| Crystal | Symmetry | Case | Functional | Remark | Result |
|---|---|---|---|---|---|
| aqueous cleavage of the Si-O bond of SiF-O at a corner of the prism Si6O9, on the edge between its two triangles, whose other corners bear H (a cluster model of SiO2) by F⁻ | - | 3 further explicit waters, etchant at 1 mol/L, associative path | PBE0-D3(BJ)/SMD//B3LYP-D4 | this method missed its lab check | ΔG(separated reactants → reactant complex) at 25 °C 33.6 kJ/mol; Gibbs free energy of the first transition state (Si-F bond formation) relative to the separated reactants at 25 °C 43.3 kJ/mol; Gibbs energy change from the separated reactants to the first intermediate (adduct) at 25 °C 4.8 kJ/mol; Gibbs energy of the Si–O bond-forming transition state (TS2) at 25 °C measured from the reactants at infinite separation 19.9 kJ/mol; Gibbs energy ΔG of the 2nd intermediate (addition complex) relative to the infinitely separated reactants at 25 °C 15.6 kJ/mol; free energy of TS3 with respect to the isolated reactants at 25 °C for Si–O bond cleavage with 3 hydrogen transfers 55.2 kJ/mol |
| pristine W(110) | - | F atom (bonded to 2 W of the surface; one of 3 alike) of the adsorbed product of the step WF4* → WF3* + F* (earlier: WF6 dissociates at its bond to F, then the fragment gives F to the face), coverage 0.88 per nm² | RPBE ΔSCF on r2SCAN+rVV10 geometries | not checked against measurements; the product may have lower forms | F 1s binding energy shift relative to F bonded to W in gas-phase WF<sub>6</sub> (work function of the adsorbate-free surface added) -4.04 eV |
| MgO | - | defect pair of a vacant Mg site and Ti substituting for Mg, charge +2, spin 1, about C2v symmetry | HSE06 | HSE06, which gave the structure, may spread the hole too far | spin population summed over all Mg atoms -0.04 electrons; spin population summed over all O atoms 2.04 electrons; spin population summed over all Ti atoms 0.00 electrons |
| layer of adsorbed CO on aluminum-terminated Ni<sub>2</sub>Al<sub>3</sub> (10-11) | - | 1.21 nm² cell | rev-vdW-DF2 | - | WF at 0.8 per nm² 4.08 eV; mean Bader charge per adsorbate at 0.8 per nm² -2.94 e; WF at 4.1 per nm² 5.04 eV; mean Bader charge per adsorbate at 4.1 per nm² -2.80 e; WF at 5.8 per nm² 5.00 eV; mean Bader charge per adsorbate at 5.8 per nm² -2.15 e |
| amorphous In-Ga-Zn-O (In:Ga:Zn = 2:1:1) | - | O atom (bonded to 1 In and 2 Ga; 3.02 Å from the defect) at an O vacancy (charge 0; the missing O was bonded to 3 In and 1 Zn; nearest metals In at 1.8 Å, Zn at 2.1 Å, In at 2.3 Å, In at 2.3 Å and Ga at 3.3 Å) | r²SCAN | not checked against measurements; a learned potential made the glass; with the core hole its sign may differ | initial-state O 1s core-level binding energy shift relative to the O average in the defect-free film 0.29 eV; initial-state O 1s core-level shift (CLS) from the same atom's binding energy in the pristine structure 0.11 eV |
| gaseous InH(NMe2) | - | name: (dimethylamido)hydridoindium | binary-encounter-Bethe (BEB) theory on G0W0 levels//ωB97X-D3(BJ) | not checked against measurements | total electron-impact ionization cross section at 8 eV 0.0369 Å²; total electron-impact ionization cross section at 10 eV 0.725 Å²; total electron-impact ionization cross section at 12 eV 1.52 Å²; total electron-impact ionization cross section at 15 eV 3.01 Å²; total electron-impact ionization cross section at 20 eV 5.96 Å²; total electron-impact ionization cross section at 30 eV 10.0 Å² |
| c-In<sub>2</sub>O<sub>3</sub> | - | Se substituting for O, net spin 0 μB at charge +2 and 1 μB at charge +1 | DD-r2SCAN + one-dimensional multiphonon theory with HSE06 coupling | one charge is never the lowest (negative U); from an extrapolated curve; other routes probably dominate; such values missed their lab check badly, and real capture can be far faster | direct multiphonon electron capture cross-section at room temperature, charge state +2 7.7e-17 cm² |
| aqueous H<sub>2</sub>SO<sub>5</sub> oxidation of Si(OH)F<sub>2</sub>-CH<sub>2</sub>SiH<sub>3</sub> at its Si-C bond (cluster model of SiC or SiCO) | - | 3 further explicit waters, etchant at 1 mol/L, its parts already together, multistep oxidation | PBE0-D3(BJ)/SMD//B3LYP-D4 | this method missed its lab check | ΔG(separated reactants → reactant complex) at 25 °C 16.4 kJ/mol; Gibbs free energy change for forming the intermediate adduct from the separated reactants at 25 °C 66.1 kJ/mol; Gibbs energy of the second transition state relative to the separated reactants, C–O forms, Si–C breaks, O–O breaks and H transfer, 25 °C 118.7 kJ/mol; free energy of the product complex with respect to the isolated reactants at 25 °C -301.9 kJ/mol |
| hexagonal La2O3 | P-3m1 | Al on La's site next to Hf on La's site, charge +1, C1 but nearly Cs symmetry, local vibrational mode: the 3rd highest of 5 | r²SCAN | its lab check passed, but had no case like this | harmonic wavenumber ν̃ 636 cm-1 |
| tetragonal (P42/nmc) HfO2 with Sr on 3.12% of the cation sites and Ta on 6.25% of the cation sites | - | stress-free, one quasi-random Hf29Ta2SrO64 cell | r2SCAN+rVV10 | not checked against measurements; the tetragonal cell is distorted, and is tetragonal only on average | tr(ε<sub>∞</sub>)/3 4.80 |
| reaction HCOOH* → HCO* + OH* on Ir(111) precovered with 1.9 (EtCp) per nm² | - | 1.61 nm² cell | harmonic transition-state theory on rev-vdW-DF2 | this method missed its lab check on clean surfaces' barriers | log10 of the rate constant of the forward reaction in s⁻¹ at 200 °C 7.3; log10 of the rate constant of the forward reaction in s⁻¹ at 300 °C 7.8; log10 of the rate constant of the forward reaction in s⁻¹ at 400 °C 8.1; log10 of the site-normalized backward rate constant in s⁻¹ at unit coverages, 300 °C 9.1 |
| amorphous InZnO_x (In/Zn = 2/1) | - | In atom (bonded to 4 O; 3.56 Å from the defect) at an O vacancy holding one H (charge +1; as H on metal; the missing O was bonded to 4 In; nearest metals In at 1.9 Å, In at 2.4 Å, In at 2.4 Å, In at 2.8 Å and Zn at 3.5 Å) | r²SCAN | not checked against measurements; a learned potential made the glass; without the cell's charged background, about 0.2 eV higher per unit of positive charge; with the core hole its sign may differ | initial-state In 1s core-level binding energy shift relative to the In average in the defect-free film 0.56 eV; initial-state In 1s core-level shift (CLS) from the same atom's binding energy in the pristine structure 0.18 eV |
| SiO<sub>2</sub> on InGaZnO<sub>4</sub> (both amorphous, model 2) | - | O atom (bonded to 1 Ga at 1.85 Å, 1 Zn at 2.01 Å and 1 In at 2.13 Å; 3.1 Å from the defect's centre; 4.5 Å into the amorphous InGaZnO4 from the interface) at an O vacancy with added F (charge +1; 1.9 Å into the amorphous InGaZnO4 from the interface) in a stack | HSE06 | one small model of the interface | O IAO charge (ground state) -0.93 e |
| hexagonal MoC | P-6m2, #187 | Si substituting for C | r²SCAN | not checked against measurements | heat of solution of silicon (references: bulk Si, diamond-phase carbon) 2.90 eV |
| adlayer of PtCp on Pt(111) | - | 1.69 nm² cell | optB88-vdW//rev-vdW-DF2 | not checked against measurements; at best metastable in rev-vdW-DF2; a forced packing, past saturation | mean reaction energy per adsorbate for forming the adlayer from Pt(s), CH<sub>4</sub>(g) and H<sub>2</sub>(g), at 5.9 nm⁻² 6.11 eV |
| gas-phase dissociative ionization e⁻ + Re(NMe2) → Re + NMe2⁺ (rearranged) + 2 e⁻ | - | - | B2GP-PLYP-D3(BJ)//ωB97X-D3(BJ) | not checked against measurements | E<sub>th</sub> (thermochemical, 0 K) 8.06 eV |